Crystal; Symmetry; Theory; Remark; Result
Sc3Mn4Ge4; Immm; r²SCAN; -; density of states at the Fermi level 0.71 per eV per atom
SrMg11Zn; C2/m; r²SCAN; -; density of states at the Fermi level 0.36 per eV per atom
MnPt8; Immm; r²SCAN; -; "average Bader volume of Mn 9.7 Å^3; average Bader volume of Pt 15.8 Å^3"
CaY2In3; P4/mmm; r²SCAN; -; average interband ε₂ between 800 and 2500 nm 27
TaNiRuPt; Pmmm; r²SCAN; -; B0 273 GPa
holmium pentaphosphide (HoP5); P21/m; HSE06; 4f levels left out; theoretical minimum direct energy gap 1.35 eV
LiRuPdSi; F-43m; r²SCAN; -; "average Bader volume of Li 2.7 Å^3; average Bader volume of Ru 17.7 Å^3; average Bader volume of Pd 17.1 Å^3; average Bader volume of Si 11.2 Å^3"
Sr5Ag4Zn; P4/mmm; r²SCAN; -; "CIE 1976 lightness 72; color coordinate a* 0.00; yellowness (b*) -8; chroma (C*ab) 8"
Li3Ca2TaSe6; C2/m; r²SCAN; -; "average Bader volume of Li 4.1 Å^3; average Bader volume of Ca 13.4 Å^3; average Bader volume of Ta 13.5 Å^3; average Bader volume of Se 36.1 Å^3"
Sr3YAg4; P4/mmm; r²SCAN; -; "ε″ (interband, 0.5 eV) 45; ε″ (interband, 0.75 eV) 18; ε″ (interband, 1 eV) 11; ε″ (interband, 1.25 eV) 7.1; ε″ (interband, 1.5 eV) 5.1; ε″ (interband, 2 eV) 6.3"
BaMgWF7; P21/c; r2SCAN+U shifted to the HSE06 gap; -; "n∞ 1.58; clamped-ion dielectric permittivity ε(∞) 2.50; refractive index at 589 nm 1.59; long-wavelength birefringence 0.008; 589 nm birefringence 0.009; Abbe number 67"
Rb3Ce3TiTe8; R-3m; r2SCAN+rVV10; -; average volume per atom 40.4 Å3/atom